Computed values

formula & space group & case & theory & remark & net magnetic moment [μB/atom] \\
\hline
Al5 Co6 Ge1 (010) surface & Cmmm, no. 65 & d_slab = 18.0 Å & DFT-r2SCAN & - & 0.19 \\
U2Co3Si & P63/mmc & (10-10) surface, 8.7 Å film & rVV10 & - & 0.21 \\
Fe3 Si1 (0001) surface & P63/mmc, no. 194 & d_slab = 8.1 Å & DFT-HSE06 & - & 2.02 \\
monoclinic wolframite-type CuWO4 (010) surface & P2/c, no. 13 & d_slab = 5.5 Å & HSEsol & not the ground state & 0.17 \\
Co1 Fe10 Pd1 & C2/m, no. 12 & - & r2SCAN+rVV10 & - & 2.48 \\
Ba3 Mn1 O9 Ti2 & P-3m1, no. 164 & - & LDA+U & - & 0.20 \\
Al1 Co2 Cu5 & Pmm2, no. 25 & - & BEEF-vdW & - & 0.25 \\
CoNi2Cu & R-3m & - & DFT-HSE06 & doubtful: the run may have ended in a false, metastable or unconverged electronic or spin state & 0.88 \\
Sn1 V1 & - & (10-11)-oriented slab, thickness ≈ 8 Å, Pb substituted for the outermost Sn & DFT-r2SCAN & doubtful & 0.06 \\
Co4 Ir3 Pt1 & P4mm, no. 99 & - & DFT-r2SCAN & - & 1.21 \\
Ca1 Co1 Sb2 & P4/nmm, no. 129 & - & HISS & - & 0.46 \\
Hf1 O8 Sn2 V1 & Immm, no. 71 & - & r2SCAN+rVV10 & - & 0.08 \\